First-principles data

We ran r2SCAN on a (213) slab of VBe<sub>4</sub> [I4/mmm] and found that its specific surface energy is 2.6 J m⁻².
We ran HSE06 on Li<sub>2</sub>FeBO<sub>4</sub> [C222<sub>1</sub>] and found that its calculated bandgap energy is 4.3 eV.
When a (101) slab of AgIn<sub>2</sub>I<sub>3</sub> [Pnma] is calculated with r2SCAN, the specific surface energy is 0.1 J m⁻².
When the (100) surface of AcSb [Fm-3m] is calculated with r2SCAN, the specific surface energy is 0.5 J m⁻².